With BEEF-vdW on rev-vdW-DF2 geometries, we obtain for an ordered monolayer of the carboxylic acid C12H24O2 (R-COOH → RCOO* + H*, R = undecyl, H* on a surface anion) on bare α-Al2O3(0001) (2.56 molecules per nm², 1 per cell) (remark: this kind of calculation missed its lab check; such changes were mostly too negative) a work function shift ΔΦ on coating (vacuum-level step, excluding band bending) of -0.37 eV.